Simulation summary

| crystal | space group | system | theory | result |
|---|---|---|---|---|
| strontium palladium arsenide (SrPdAs) | #194 | - | r2SCAN | bulk resistivity at room temperature 31.2 uOhm cm |
| lithium thallium antimonide (Li6TlSb) | #166 | - | r2SCAN | formation energy per atom -0.47 eV atom⁻¹ |
| CaSiH | #63 | - | r2SCAN | mean atomic volume 16.8 Å^3/atom |
| ThIr2Be2 | I4/mmm | - | r2SCAN | electrical resistivity of a square nanowire 8 nm wide at room temperature (r2SCAN) 19.2 uOhm cm |
| Cd2SiS4 | #82 | - | HSE06 | calculated direct band gap 3.39 eV |
| CaZnGa | P-6m2 | wavelength: 350, thickness: 10 | PBEsol, from the optical spectrum | free-carrier plasma energy 5.52 eV |
| SnRb2I2Br4 | #87 | - | r²SCAN+rVV10 | mean atomic volume 36.1 Å^3/atom |
| Sc-Rh-Ir compound ScRh3Ir2 | #164 | - | r2SCAN | magnetization M 0.00 μB/atom |